Calculated properties

Task: estimate the AM05 result for Cd1 Hg1 Te2(112̄0) surface in P3m1 (thickness t = 6.9 Å).
Answer: ionization energy 5.2 eV

Task: estimate the r2SCAN meta-GGA result for SnSi3 in R3m.
Answer: lattice constant a 4.043 Å and lattice constant c 19.91 Å

Task: estimate the GGA-PBEsol result for a neutral V-on-Fe antisite in Li2Fe3VO8 in P63mc (28-atom cell) (remark: doubtful).
Answer: mean outward shift of the defect site's first shell of neighbours 0.020 Å and largest shift of a host atom 0.128 Å

Task: estimate the PBE+D3(BJ) result for substitutional Sc on the W site (next to 6 S) in Mo2 S7 Te1 W2 in P3m1 (substituted fraction x = 1/6) (remark: doubtful).
Answer: net spin moment of the cell 0.200 μB and largest spin moment on one atom 0.057 μB

Q: What does HSE06 hybrid DFT give for substitutional Zr on the Ti site in dolomite-type BaB₂TiO₆ (substituted fraction x = 1/4)?
A: The calculated widest gap near the Fermi level is 4.295 eV and the calculated gap between filled and empty levels is 4.295 eV.

Q: What does GGA-PBEsol give for Mg1 Ni4 S6 in R3̄?
A: The lattice constant a is 5.816 Å, the lattice constant c is 16.00 Å, the density is 4.799 g/cm³, the mean distance to the nearest neighbour is 2.298 Å and the shortest distance between two atoms is 2.278 Å.

Q: What does SevenNet-l3i5+D3(BJ) (machine-learned potential) give for Al1 Ga3 In1 N8 Y3 in C222?
A: The highest zone-centre vibration of the computed cell is 669.2 cm⁻¹.

Q: What does HSE06@PBE give for zinc-blende CdSe in F-43m?
A: The calculated widest gap near the Fermi level is 1.460 eV and the calculated gap between filled and empty levels is 1.460 eV.
Measurements on it find a band gap of 1.7 eV (sphalerite, 300 K, direct).

Task: estimate the r2SCAN meta-GGA result for a sheet of TiS2 in P-3m1 (5 layers).
Answer: density of states within about 0.2 eV of the Fermi level 0.085 states/eV per atom

Task: estimate the GGA-PBE result for Mo3 N2 W1(100) surface in Imm2 (thickness t = 6.3 Å).
Answer: density of states within about 0.2 eV of the Fermi level 0.653 states/eV per atom

Task: estimate the GGA-PBE result for a neutral Se vacancy in HgCdSeTe in Pmm2 (32-atom cell).
Answer: mean outward shift of the defect site's first shell of neighbours -0.088 Å and largest shift of a host atom 2.220 Å

Task: estimate the DFT-LDA result for N2 Ti1 Zr3(010) surface in Amm2 (thickness t = 7.7 Å) (remark: doubtful: it includes the strain energy of another functional's geometry).
Answer: surface energy 2.5 J/m²

Q: What does GLLB-SC give for CuPt-ordered GaAlAs₂(112̄0) surface (thickness t = 8.1 Å)?
A: The calculated smallest direct gap is 2.346 eV.

Task: estimate the PW91 result for substitutional Al on the Zn site in Cd1 S2 Zn1 in P3m1 (substituted fraction x = 1/9).
Answer: calculated widest gap near the Fermi level 1.420 eV and calculated gap between filled and empty levels 0.000 eV

Task: estimate the PET-MAD-S 1.6 (machine-learned potential) result for NaTl-type lithium aluminide(110) surface (thickness t = 9.0 Å).
Answer: surface energy 0.8 J/m²

Q: What does GGA-PBE give for a neutral F interstitial in bct carbon in I4/mmm (32 atoms/cell) (remark: doubtful: the moment doesn't fit the electron count, so bands are partly filled on this k-mesh)?
A: The net spin moment of the cell is 0.565 μB and the largest spin moment on one atom is 0.088 μB.